DFT results

r²SCAN run on Y2AlInN4 [Pmm2] (remark: doubtful: the cell and its end members may not have kept one structure) finished: E_mix (ref. Y3InN4 and Al3InN4, both Pmmm) = 116.8 meV/atom